h-BN-like AlN with 8.33% B substitution on the cation sublattice, layers constrained to be planar, in-plane lattice fixed to that of wurtzite (0001) at +3% biaxial strain, one Al44B4N48 special quasirandom structure / LDA (remark: not checked against measurements) / energy relative to the wurtzite film 214.3 meV per formula unit
h-BN-like GaN with 8.33% Lu substitution on the cation sublattice, layers constrained to be planar, in-plane lattice fixed to that of wurtzite (0001) at +2% biaxial strain, one Ga44Lu4N48 special quasirandom structure / r2SCAN (remark: not checked against measurements) / energy relative to the wurtzite film 419.6 meV per formula unit
layered hexagonal (held flat) GaN with Sc on 50% of the cation sites, clamped to the wurtzite phase's (0001) plane at -2% biaxial strain, one quasi-random Ga24Sc24N48 cell / LDA (remark: not checked against measurements) / energy relative to the wurtzite film 264.8 meV per formula unit
h-BN-like AlN with 8.33% Sc substitution on the cation sublattice, layers constrained to be planar, in-plane lattice fixed to that of wurtzite (0001) at -3% biaxial strain, one Al44Sc4N48 special quasirandom structure / LDA (remark: not checked against measurements) / energy relative to the wurtzite film 616.5 meV per formula unit
h-BN-like GaN with 16.7% Y substitution on the cation sublattice, layers constrained to be planar, in-plane lattice fixed to that of wurtzite (0001) at +2% biaxial strain, one Ga40Y8N48 special quasirandom structure / HSE06 on r2SCAN+rVV10 geometries (remark: not checked against measurements) / energy relative to the wurtzite film 365.8 meV per formula unit
h-BN-like ZnO with 50% Mg substitution on the cation sublattice, layers constrained to be planar, in-plane lattice fixed to that of wurtzite (0001) at +1% biaxial strain, one Zn24Mg24O48 special quasirandom structure / PBEsol (remark: not checked against measurements) / energy relative to the wurtzite film 119.2 meV per formula unit
h-BN-like AlN with 16.7% In substitution on the cation sublattice, layers constrained to be planar, in-plane lattice fixed to that of wurtzite (0001) at -1% biaxial strain, one Al40In8N48 special quasirandom structure / r2SCAN (remark: not checked against measurements) / energy relative to the wurtzite film 582.8 meV per formula unit
h-BN-like AlN with 41.7% Sc substitution on the cation sublattice, layers constrained to be planar, in-plane lattice fixed to that of wurtzite (0001) at +1% biaxial strain, one Al28Sc20N48 special quasirandom structure / HSE06 on r2SCAN+rVV10 geometries (remark: not checked against measurements) / energy relative to the wurtzite film 113.4 meV per formula unit